Calculated properties

Calculations on SrLuAgSe3 in Cmcm with r2SCAN meta-GGA yield a reciprocal of the direction-averaged inverse hole effective mass of 0.452 mₑ, a polycrystalline shear modulus in the Voigt-Reuss-Hill approximation of 18.51 GPa, a Young's modulus E in the Hill approximation of 49.53 GPa, a νH of 0.338 and a polycrystalline longitudinal elastic wave velocity vl of 3.362 km/s. Calculations on O4ScTa in Cmmm with revTPSS yield a reciprocal of the direction-averaged inverse hole effective mass of 2.077 mₑ.